r²SCAN run on Nb2FeRuSb2 (niobium iron ruthenium antimonide) (Pm, No. 6) finished: C46 = -11.1 GPa
r²SCAN run on K2Pb(SeO3)2 (R-3m, No. 166) finished: me* = 0.49 m_e
r2SCAN+U run on VSb(PO4)2 (P2_1/m, No. 11) finished: magnetic moment per atom = 0.00 μB per atom
r²SCAN run on intermetallic Ba2Zn5Ga3 (P-4m2, No. 115) finished: Re(ε) at 633 nm = -4.7, dielectric loss factor ε″ at 633 nm wavelength = 23
r2SCAN+rVV10 run on FeAuTe4 (iron gold telluride) (C2/m, No. 12) finished: Fe local moment = 2.84 μ_B
r²SCAN run on La2Cu2O5 (lanthanum copper oxide) (C2/m, No. 12) finished: K/G = 2.31, longitudinal acoustic velocity = 5.58 km s⁻¹, transverse acoustic velocity = 2.92 km s⁻¹, average speed of sound = 3.27 km s⁻¹, characteristic Debye temperature Θ = 404 K, theoretical minimum κL = 1.1 W/(m·K)
r²SCAN run on Ag3Cl3F2 (Cm, No. 8) finished: hull distance = 53 meV per atom, cohesive energy = 2.61 eV per atom, density ρ = 4.29 g cm⁻³
r²SCAN run on Ag2GaBO4 (I-4, No. 82) finished: DOS effective mass md* of the conduction band = 0.32 m_e, effective DOS Nc (T = 300 K) = 4.5e+18 cm^-3, hole effective mass mh* = 4.2 m_e, DOS effective mass m*_DOS (holes) = 12 m_e, effective density of states for holes at T = 300 K = 1.1e+21 cm^-3, splitting of the top two valence bands = 0.15 eV